DFT results

Task: estimate the r²SCAN+U result for Na4Fe5Ge4Si3O24 in #1.
Answer: computed E_g 0.75 eV

Q: What does DFT (r2SCAN) give for Rh3PbSn2 in P6/mmm (no spin)?
A: The computed E_g is 0.00 eV.